Computed values

We ran DFT-PBEsol on carbon on the nitrogen site in RhTi₂N [R3̄m] (1 out of 7) and found that its density of states within about 0.4 eV of the Fermi level is 0.690 states/eV per atom.